Calculated properties

crystal & symmetry & system & functional & remark & result \\
\hline
monoclinic ZrO2 & P21/c & N on O's site, charge +2, spin 1/2, on the O site with 3 Zr at a mean 2.09 Å, about C1 symmetry, nucleus: Zr with 7 O at 2.03 to 2.29 Å, 3.12 Å from the atom with the most spin & DD-PBE0 on HSE06 geometries & the isotropic part lacks core polarization & anisotropic component (A∥ − A_iso)/2 of the ⁹¹Zr hyperfine tensor -3.06 MHz \\
Si3Ge (P-4m2) with C on 6.25% of the Ge sites (7.5×10²⁰ cm⁻³) & - & ordered alloy, periodic array of neutral dopants, at the undoped r2SCAN lattice, no spin-orbit coupling & TASK on r2SCAN geometries & not checked against measurements & electron–dopant coupling strength (RMS matrix element × cell volume, Δk = 0.57 Å⁻¹, 0.21 eV from the CB edge) 18 eV Å³ \\
splitting of chemisorbed CNH into adsorbed CN and a hydrogen adatom on Si-terminated MoSi₂(112) with the tetragonal structure & - & - & harmonic transition-state theory on RPBE//rev-vdW-DF2 & - & base-10 logarithm of the forward reaction rate constant in s⁻¹ at 200 °C 6.9; base-10 logarithm of the forward reaction rate constant in s⁻¹ at 300 °C 8.3; base-10 logarithm of the forward reaction rate constant in s⁻¹ at 400 °C 9.2; log10 of the reverse rate constant in s⁻¹ at 300 °C, per site at unit coverages -0.3 \\
amorphous oxide with a metal composition of In:Ga:Zn = 1:3:2 & - & O atom (bonded to 2 Ga and 1 Zn; 3.03 Å from the defect) at interstitial H (charge +1; as a hydroxyl; nearest metals Ga at 2.5 Å, In at 2.6 Å, Zn at 2.7 Å, Ga at 2.9 Å and Ga at 3.3 Å) & LAK on r2SCAN geometries & such values missed their lab check; a learned potential made the glass & ¹⁷O quadrupole coupling C_Q (eQV_zz/h) 4.10 MHz \\
zincblende InAs & - & Zr on the In site & HSE06 + a hydrogenic model with r2SCAN's band mass & spin-orbit coupling matters here, and is left out; less sure for a partly filled d or f shell; this method missed its lab check & E(1+/0) - E_VBM 0.43 eV; donor ionization energy (1+/0) 0.00 eV \\
vanadium film strained to the in-plane lattice constant of bare TiC(100) & - & - & rev-vdW-DF2 & the same calculation in r2SCAN+rVV10 missed its lab check on wetting; the program warned about an electronic state & adsorption energy per atom of the first monolayer, free-atom reference (positive = exothermic) 4.58 eV \\
InGaZnO₄ (amorphous) & - & O atom (bonded to 3 Ga; 2.92 Å from the defect) at an O vacancy (charge 0; the missing O was bonded to 2 Ga and 1 Zn; nearest metals Ga at 2.3 Å, Zn at 2.7 Å, Ga at 3.1 Å, Ga at 3.2 Å and Zn at 3.5 Å) & r²SCAN & not checked against measurements; a learned potential made the glass; includes a lasting rearrangement of the glass; with the core hole its sign may differ & O 1s XPS binding energy shift (initial-state approximation) referenced to the mean of all O sites in the defect-free film 0.69 eV; O 1s binding energy shift in the initial-state approximation, relative to the same atom without the defect 0.56 eV \\
gas-phase reaction Mo(OiPr)5 → Mo(OiPr)4 + OiPr & - & - & a collision-limit estimate on PBE0-D3(BJ) & not checked against measurements; a ground state's spin is unsure & log10 k_∞ (s⁻¹), upper bound, 200 °C -12.3; log10 k_∞ (s⁻¹), upper bound, 300 °C -6.5; log10 k_∞ (s⁻¹), upper bound, 400 °C -2.5 \\